We ran r2SCAN+rVV10 on a perovskite-type SrTiO3/CaTiO3 superlattice with (001) interfaces (1 and 1 cation planes in turn, stress-free, space group Pmc21) (remark: not checked against measurements) and found that its share of O in the valence band edge is 0.96 and its share of Ti in the conduction band edge is 0.94.

We ran LDA on r2SCAN geometries on the I_2 stacking fault on (0001) in AlN in P63mc, #186 (10×10²⁰ e⁻/cm³ in the conduction band) (remark: not checked against measurements) and found that its fault energy is -79.7 mJ/m².

When an adlayer of BH on Ni(111) (0.85 nm² cell) is calculated with RPBE//rev-vdW-DF2 (remark: not checked against measurements; the surface itself rearranges; at best metastable in rev-vdW-DF2), the mean formation energy per adsorbate (23.6 per nm², against BH3(g) and H2(g)) is -0.75 eV.

When vacancy-compensated Ba-doped ZrO2 (monoclinic, P21/c) with 3.12% Ba on cation sites and 1.56% vacancies on O sites (film constrained in plane to the (001) net of the polar phase, biaxially strained by -3%, own lowest-energy orientation, alloy modeled by one Zr31BaO63 SQS) is calculated with r2SCAN+rVV10 (remark: not checked against measurements), the energy relative to the polar Pca21 film is -13.0 meV per formula unit.

When bis(2,4-dimethylpentadienyl)ruthenium adsorbed on a full inhibitor layer of bis(dimethylamino)dimethylsilane (bound by SiMe2(NMe2)2 → SiC6H17N2* + ½ H2; 1.9 per nm²) on clean ruthenium (0001) surface (1.57 nm² periodic slab model) is calculated with r2SCAN+rVV10 (remark: not checked against measurements), the molecular adsorption energy (negative if bound) is -0.80 eV.

When an adsorbed tungsten cluster of 2 atoms on single-layer WS2 (most favorable adsorption geometry found, cluster unreacted with the surface) is calculated with r2SCAN+rVV10 (remark: this method missed its lab check; rests on an intact structure that is metastable against reacting with the surface), the binding energy per atom against isolated adatoms (positive if bound) is 1.43 eV, the energy to detach one atom as an isolated adatom is 2.86 eV, the energy per atom relative to the bulk metal is 5.50 eV and the binding energy per atom against free atoms (positive if bound) is 2.85 eV.

When polar orthorhombic (Pca21) ZrO2 with Sc on 6.25% of the cation sites and compensating vacancies on 1.56% of the O sites ((001) film with ε_xx = ε_yy = +1% in the film plane, one quasirandom Zr30Sc2O63 supercell, monodomain, index 1 for the long axis, index 3 for the polarization direction relative to fluorite) is calculated with LDA (remark: not checked against measurements), the elastic constant C11 is 352 GPa, the elastic constant C22 is 376 GPa, the elastic constant C33 is 360 GPa, the elastic constant C23 is 125 GPa, the elastic constant C13 is 115 GPa and the elastic constant C12 is 136 GPa.

When an excess nitrogen atom in a-Ta36Si14N50 (one supercell, highest-energy transition state of the easiest percolating path, with Ta atoms at 1.89, 1.99 and 2.23 Å, ZPE not included) is calculated with RPBE on rescaled r2SCAN geometries (remark: not checked against measurements; the glass itself settled at a site, which makes this unsure; a saddle's energy may be too low, if the glass itself settled; exchange with the host's own atoms wasn't searched, and may be easier; for H in metallic glasses such barriers are mostly above the measured ones; a learned potential made the glass), the activation energy of diffusion is 2.78 eV.

When the gas-phase dissociative ionization e⁻ + ZnMe(iPr) → ZnMe + iPr⁺ + 2 e⁻ is calculated with ωB97M-V//ωB97X-D3(BJ) (remark: not checked against measurements; unsure, as CCSD(T) disagrees), the thermochemical threshold energy at 0 K is 9.89 eV.

When O-site N in amorphous In-Ga mixed oxide ([In]:[Ga] = 2:1) (O site with Ga–O = 1.90 Å and In–O = 2.14, 2.20, 2.43 Å before defect formation) is calculated with HISS (remark: a learned potential made the glass; not checked against measurements, and a related check on crystals missed; a single hole may be bound too weakly; one site in one model), the effective correlation energy U is -0.01 eV.

We ran CCSD(T)//PBE0-D3(BJ) on the gas-phase reaction SiMe2(OMe)2 → SiHMe2(OMe) + HCHO (remark: not checked against measurements) and found that its reaction enthalpy at 298 K is 203.1 kJ/mol.

We ran HSE06 on the Sc_{Si} defect in alpha-Si3N4 (Wyckoff position 6c, coordinated by 4 N at an average distance of 1.74 Å) (remark: this charge state isn't settled) and found that its distance from the Sc atom to its nearest neighbour, N (charge +1) is 2.00 Å, its displacement of the Sc atom from the lattice site (charge +1) is 1.66 Å, its distance from the Sc atom to its nearest neighbour, N (charge -1) is 1.97 Å, its displacement of the Sc atom from the lattice site (charge -1) is 0.14 Å, its distance from the Sc atom to its nearest neighbour, N (charge -3) is 1.98 Å and its displacement of the Sc atom from the lattice site (charge -3) is 0.15 Å.

When the reaction Co(NO)* → Co* + NO* on Co/Si-terminated CoSi(100) precovered with 15.4 Si per nm² (periodic surface cell of 1.17 square nanometres) is calculated with optB88-vdW//rev-vdW-DF2 (remark: the same calculation in rev-vdW-DF2 missed its lab check on clean surfaces' barriers; the surface itself rearranges; the program warned about an electronic state; the layer rearranges into a higher form than its reference, and a lower one may exist), the activation barrier from the adsorbed reactant is 0.87 eV and the energy of the transition state less that on the clean surface, both relative to the gas is -0.97 eV.

We ran r2SCAN+rVV10 on rutile-type TiO2 with 1 Al and 1 Ta substituted on the Ti sublattice per 8-formula-unit cell (most stable candidate in the search, (101) layer of P1 symmetry locked in plane to the RuO2 lattice) (remark: not checked against measurements; for one orientation of the dopants) and found that its largest displacement of O from its ideal site is 0.08 Å.

When the gas-phase ion-pair formation e⁻ + TiCl3(OAc) → TiCl2(OAc)⁺ + Cl⁻ + e⁻ is calculated with B2GP-PLYP-D3(BJ)//ωB97X-D3(BJ) (remark: not checked against measurements), the thermochemical threshold energy at 0 K is 7.69 eV.

We ran rev-vdW-DF2 on r2SCAN+rVV10 geometries on one triplet O2 molecule in hydrogenated amorphous silicon carbon nitride (SiCN:H) with 39 at.% H (model composition Si36N22C28H54) (at the bottleneck window of one cell, a ring made up of 12 Si, 5 C and 7 N, centered 1.47 Å from the nearest atom of the guest-free glass, shortest contact r(O···H) = 2.00 Å) (remark: not checked against measurements; the glass is a bond-switching model; the search can miss sites where the gas takes an electron or reacts) and found that its barrier to permeation (highest point of the easiest path through the glass, relative to the free gas) is 1.14 eV and its barrier to diffusion (highest point of the easiest path through the glass, relative to the lowest site) is 1.43 eV.